Calculations on BiTmO₃ (space group R3c, no. 161) with r2SCAN yield a compression modulus of 59 GPa.